- Ti substituting for Si at the metastable form of the coincidence interface of C54 TiSi2(001) with N-terminated wurtzite AlN(000-1), one antisite atom per 0.79 nm², matched at 4:9 surface cells, rotated by 0.1°, AlN strained by 2.5% and 1.9%, with a the shortest axis and c the longest: DFT (r2SCAN) (remark: not checked against measurements; an idealized interface, with no sites tried inside the AlN; the clean interface may be only metastable; the fracture surfaces are metastable; the conductor would break within itself first; includes a transfer of charge that parted faces wouldn't have) free-surface segregation energy from a substitutional site in bulk TiSi2 (negative if bound) (antisite atom on the AlN fracture surface) -5.33 eV
- Ti substituting for Si at the metastable form of the coincidence interface of C54 TiSi2(001) with N-terminated TiN(111), one antisite atom in 1.38 nm², cells matched 7:19 at the surfaces, in-plane twist 4.2°, TiN strains -3.1% and -3.6%, abc setting ordered shortest to longest: DFT (r2SCAN) (remark: not checked against measurements; an idealized interface, with no sites tried inside the TiN; the clean interface may be only metastable; the fracture surfaces are metastable; the host has moments that may be an artifact; the conductor would break within itself first) free-surface segregation energy from a substitutional site in bulk TiSi2 (negative if bound) (antisite atom on the TiSi2 fracture surface) -1.84 eV